An O atom (bonded to 2 Ga and 1 Zn; 2.56 Å from the defect) at an O vacancy holding one H (charge -1; as H on metal; the missing O was bonded to 1 Ga and 2 Zn; nearest metals Zn at 1.3 Å, Zn at 1.6 Å, Ga at 1.7 Å, In at 3.1 Å and Zn at 3.5 Å) in amorphous InGaZnO4 of low density (5.24 g/cm³) was studied in r2SCAN (remark: such values missed their lab check; a learned potential made the glass; metals trap two of the electrons, and in HSE06 such forms are almost never as stable as charge +1), where its NQCC C_Q for ¹⁷O equals 5.39 MHz and its quadrupolar asymmetry parameter ηQ equals 0.58.
Within HSE06 on r2SCAN geometries, an O atom (bonded to 2 In, 1 Ga and 1 Zn at 1.95 to 2.26 Å) in amorphous indium gallium zinc oxide with an atomic ratio of In:Ga:Zn = 2:1:2 (melt-quench model no. 3, without defects) (remark: such values missed their lab check; a learned potential made the glass) is found to have a NQCC C_Q for ¹⁷O of 2.46 MHz.
An O atom (bonded to 3 In and 1 Zn at 2.15 to 2.17 Å) in amorphous In-Zn-O with In:Zn = 1:3 (melt-quench model no. 4, without defects) was studied in r2SCAN (remark: such values missed their lab check; a learned potential made the glass), where its NQCC C_Q for ¹⁷O equals 1.80 MHz and its quadrupolar asymmetry parameter ηQ equals 0.61.
An O atom (bonded to 2 In and 2 Zn at 2.04 to 2.27 Å) in amorphous In-Zn-O with In:Zn = 1:1 (melt-quench model no. 4, without defects) was studied in HSE06 on r2SCAN geometries (remark: such values missed their lab check; a learned potential made the glass), where its NQCC C_Q for ¹⁷O equals -1.79 MHz.